Calculated properties

amorphous phase of In-Ga-Zn-O with 2:1:1 cation stoichiometry, In atom (with a share of the trapped electrons; neighbours O at 2.18, 2.27, 2.27, 2.30 and 2.37 Å; nearest metal In at 3.07 Å; 2.76 Å from the defect) at interstitial H (charge -1; as a hydroxyl; nearest metals Ga at 2.5 Å, Ga at 2.6 Å, In at 2.8 Å, Ga at 3.1 Å and Ga at 3.1 Å) / HSE06 ΔSCF on r²SCAN geometries (remark: not checked against measurements; a learned potential made the glass; it may ionize in a larger cell; metals trap two of the electrons, and in HSE06 such forms are almost never as stable as charge +1; includes a lasting rearrangement of the glass; without the cell's charged background, about 0.2 eV higher per unit of positive charge) / core-level In 3d binding-energy shift (relative to its element's mean in the defect-free film): -0.40 eV
aqueous cleavage of the Si-O bond of SiF3-OB(OH)3⁻ (a cluster model of borosilicate glass) by water (helped by H3PO4), associative pathway, 3 additional explicit waters, etchant concentration 1 mol/L / ωB97M-V/SMD//B3LYP-D4 (remark: this method missed its lab check) / electronic energy of the reactant complex relative to the separated reactants: -66.4 kJ/mol / electronic energy of the first transition state relative to the separated reactants (Si-O forms): -52.1 kJ/mol / electronic energy of the first intermediate relative to the separated reactants (adduct): -68.4 kJ/mol / electronic energy of the second transition state relative to the separated reactants (H transfer): -48.2 kJ/mol / electronic energy of the second intermediate relative to the separated reactants (adduct): -83.5 kJ/mol / electronic energy of the third transition state relative to the separated reactants (H transfer): -59.1 kJ/mol
clean Si(001)-(2×1) apart from the reaction site, reaction H* + H* → H2(g) (recombinative desorption) at facing atoms of two dimer rows (Si-H and Si-H), 2.36 nm² surface cell / RPBE//r²SCAN+rVV10 (remark: r2SCAN+rVV10 missed its lab check on barriers; a bare dimer is flat rather than buckled in some state; a spin crossing wasn't calculated; a state with two lone dangling bonds may have a lower, spin-polarized form; its electronic state is in doubt) / activation barrier: 2.35 eV / reverse barrier (from the adsorbed products): 0.44 eV
gas-phase dissociative ionization e⁻ + Ru(OMe)2 → Ru(OMe) + OCH3⁺ (rearranged) + 2 e⁻ / B2GP-PLYP-D3(BJ)//ωB97X-D3(BJ) (remark: not checked against measurements) / thermochemical threshold energy at 0 K: 10.68 eV
amorphous Si$_{40}$C$_{44}$H$_{60}$ (SiC:H, [H] = 42 at.%), reaction Si-CH3 + H2 → Si-H + CH4 of one molecule with one Si-CH3 bond, at one 1.89 Å bond picked for a low transition state, with the attacked Si bonded to 3 C and 1 Si, and the leaving C to 3 H and 1 Si at angles of 107°, 107° and 119° to the bond / r²SCAN on r²SCAN+rVV10 geometries (remark: not checked against measurements; the glass is a bond-switching model) / energy of the molecule beside the bond before it reacts (relative to the free gas and the empty glass): 0.42 eV
the reaction NbH2Cp2* → NbHCp2* + H* on Si-terminated NbSi2(10-12) / r²SCAN+rVV10//rev-vdW-DF2 (remark: the same calculation in rev-vdW-DF2 missed its lab check) / activation barrier from the adsorbed reactant: 0.50 eV
amorphous InGaZnO4 of low density (5.53 g/cm³), Zn atom (bonded to 5 O; 3.96 Å from the defect) at an O vacancy (charge +2; the missing O was bonded to 1 In, 2 Ga and 1 Zn; nearest metals Ga at 2.1 Å, Ga at 2.2 Å, In at 2.5 Å, Zn at 2.8 Å and Ga at 3.7 Å) / r2SCAN meta-GGA (remark: not checked against measurements; a learned potential made the glass; without the cell's charged background, about 0.2 eV higher per unit of positive charge; with the core hole its sign may differ) / initial-state Zn 1s binding-energy shift (relative to its element's mean in the defect-free film): 0.30 eV / initial-state Zn 1s binding-energy shift (relative to the same atom without the defect): 0.24 eV
ZnO in P6$_3$mc, No. 186, (0001) I1 intrinsic stacking fault, ε$_{xx}$ = ε$_{yy}$ = −2%, with x and y in the plane / HSE06 on r²SCAN geometries (remark: not checked against measurements) / fault energy: 28.9 mJ/m²
SiBr$_3$Cl on Si-terminated tetragonal MoSi$_2$(112) / detailed balance with unit sticking on optB88-vdW//rev-vdW-DF2 (remark: the same calculation in rev-vdW-DF2 missed its lab check on binding energies) / log10 of the desorption rate constant in s⁻¹ (200 °C): 10.8 / log10 of the desorption rate constant in s⁻¹ (300 °C): 11.8 / log10 of the desorption rate constant in s⁻¹ (400 °C): 12.4
layer of Cl adatoms on the N-terminated ε-TaN(10$\bar{1}$1) surface, surface cell area 1.12 nm² / rev-vdW-DF2 (remark: not checked against measurements; the surface itself rearranges; lies above a mixture of thinner and denser layers in rev-vdW-DF2) / mean formation energy per adsorbate (11.6 per nm², against Cl2(g)): -1.92 eV
zincblende AlP in F$\bar{4}$3m, No. 216, Mo$_\text{Al}$ defect, charge state +1, 2 unpaired electrons / r2SCAN meta-GGA / distance from Mo to P (the 4 nearest P): 2.38 Å / stretching force constant between Mo and P (the 4 nearest P): 9.2 eV/Å²
gas-phase reaction Zn(C2H5)(dmap) → Zn(C2H5)(CH3) + CH3N(CH3)CH2CHO, dmap: 1-dimethylamino-2-propoxide / ωB97M-V//PBE0-D3(BJ) (remark: this method missed its lab check on main-group barriers) / activation enthalpy at 298 K (one step): 197.1 kJ/mol
RuB2-type OsB$_2$, r²SCAN meta-GGA geometry, axes labelled b, c, a from longest to shortest / LAK / ballistic conductance per area (across the (001) plane): 0.441 ×10¹⁵ S/m² / ballistic conductance per area (across the (100) plane): 0.431 ×10¹⁵ S/m² / ballistic conductance per area (across the (010) plane): 0.557 ×10¹⁵ S/m² / ballistic conductance per area (across the (110) plane): 0.452 ×10¹⁵ S/m² / ballistic conductance per area (across the (101) plane): 0.451 ×10¹⁵ S/m² / ballistic conductance per area (across the (011) plane): 0.503 ×10¹⁵ S/m²
Mo thermal ALD on Mo(321) with MoO$_2$Br$_2$ as the precursor and O$_2$ as the co-reactant, doses: 10 Pa for 2 s then 100 Pa for 10 s, with 5 s purges / a mean-field microkinetic model on RPBE//rev-vdW-DF2 (worse than guessing on published processes) (remark: this model missed its lab check; every site acts as a step edge in the model; saturation is unsure, as dense layers rebuild the surface; no growth of Mo, with solid Mo4O11 favoured; that may be false, as this functional puts deposition too far uphill) / net Mo growth per cycle (100 °C): 0.00 atoms/nm² / net Mo growth per cycle (200 °C): 0.00 atoms/nm² / net Mo growth per cycle (300 °C): 0.00 atoms/nm² / net Mo growth per cycle (400 °C): 0.00 atoms/nm²
substitutional F at the O site in a-InGaZnO with In:Ga:Zn = 4:1:1, on a fourfold-coordinated O site with In neighbors at 2.05, 2.18, 2.26 and 2.46 Å in the defect-free host / HSE06 (relaxed in HSE06) (remark: a learned potential made the glass; not checked against measurements; one site in one model) / reaction energy of filling the O vacancy (negative if favourable) (from ½F2, charge 0 when empty and +1 when filled, Fermi level at the conduction band minimum): -4.84 eV / reaction energy of filling the O vacancy (negative if favourable) (from ½F2, charge +2 when empty and +1 when filled, Fermi level at the conduction band minimum): -3.96 eV
Rh in Fm$\bar{3}$m, No. 225, vacancy-mediated Ni diffusion, substituting for Rh, as a complex with a vacant Rh site / r2SCAN meta-GGA / Bader charge of Ni (at the transition state): 0.21 e / magnetic moment of Ni (at the transition state): 0.77 μB / relaxation volume (at the transition state): -4.9 Å³ / shortest Ni-Rh distance (at the transition state): 2.38 Å
dissociation of adsorbed CH$_3$C(CH$_2$)CH$_2$ into CH$_3$C(CH)CH$_2$* and H* on Al-terminated Al$_3$Ta(110) / RPBE//rev-vdW-DF2 (remark: not checked against measurements) / reaction energy (each species adsorbed separately): 1.27 eV
ZnTe in F-43m, interstitial Cu / HSE06 hybrid DFT (remark: a lower state may be missing; the guest may have taken a host atom's site; a further charge may be stable; this method missed its lab check) / lowest stable charge: -1 e
beta-Si$_3$N$_4$, C$_\text{Si}$ defect, charge +1, spin 1/2, about Cs symmetry, nucleus: Si with 4 N at 1.73 to 1.75 Å, 3.34 Å from the atom with the most spin, mean of 2 alike / PBEsol on HSE06 geometries (remark: the isotropic part lacks core polarization) / isotropic ²⁹Si hyperfine coupling a: 3.26 MHz / axial ²⁹Si hyperfine coupling b (A∥ = a + 2b): -0.47 MHz
outward hopping of atomic C at the Ru(10$\bar{1}$0) facet, carbon at 1.4 atoms per nm², moving from its lowest energy minimum at depths of 2.15 to 4.3 Å to its lowest at depths up to 2.15 Å / BEEF-vdW on rescaled rev-vdW-DF2 geometries / overall barrier (without zero-point energy): 1.51 eV
V_O in amorphous In-Ga-O (In:Ga = 2:1 at. ratio), average over samples / HSE06 (relaxed in HSE06) + transition-state theory with r²SCAN prefactors (remark: a learned potential made the glass; not checked against measurements) / activation energy of the defect's diffusivity (charge +2, 100 to 400 °C): 1.31 eV
clean Cu(111), reaction [C2F3O2]* + HfCp(NMe2)3 → NMe2* + [C2F3O2]Hf(C5H5)(NMe2)2* (HfCp(NMe2)3 = (cyclopentadienyl)tris(dimethylamido)hafnium) at a full inhibitor layer of CF3COOH (bound by CF3COOH → C2O2F3* + ½ H2; 6.1 per nm²), A = 1.48 nm², P = 10 Pa / transition-state theory on optB88-vdW//r²SCAN+rVV10 (remark: not checked against measurements; a surface atom is drawn up, over an unknown barrier; an unconfirmed saddle; its electronic state is in doubt; the adsorbed precursor is ionized, so this holds only at about one per cell; with estimated vibrations) / Arrhenius activation energy of the reaction from the adsorbed state (250 °C): 1.80 eV / log10 of the rate constant of the reaction from the adsorbed state in s⁻¹ (250 °C): -4.6 / log10 of the forward rate per site in s⁻¹, ignoring the reverse reaction (250 °C): -7.7
amorphous In-Zn oxide (In:Zn = 1:1), H atom (neighbours Zn at 1.72 Å (which has 4 O), Zn at 1.87 Å (4 O); nearest O at 2.23 and 2.31 Å) with the most spin in its sphere at interstitial H (charge 0; as H on metal; nearest metals Zn at 1.7 Å, Zn at 1.9 Å, Zn at 2.5 Å, Zn at 3.1 Å and Zn at 3.1 Å) / r2SCAN meta-GGA (remark: a learned potential made the glass; the structure isn't a minimum in HSE06; this form is never the stable one in HSE06) / isotropic ¹H hyperfine coupling: 796 MHz / principal ¹H hyperfine value (smallest in size): 795 MHz / principal ¹H hyperfine value (middle in size): 796 MHz / principal ¹H hyperfine value (largest in size): 798 MHz
YNiGa$_4$ in Cmcm, No. 63, r²SCAN meta-GGA geometry, axes labelled b, c, a from longest to shortest / LAK / product ρλ of resistivity and mean free path (constant mean free path, along a): 12.8 ×10⁻¹⁶ Ω m² / product ρλ of resistivity and mean free path (constant mean free path, along b): 26.6 ×10⁻¹⁶ Ω m² / product ρλ of resistivity and mean free path (constant mean free path, along c): 13.9 ×10⁻¹⁶ Ω m² / product ρλ of resistivity and mean free path (constant mean free path, from the conductivity's mean over directions): 16.0 ×10⁻¹⁶ Ω m²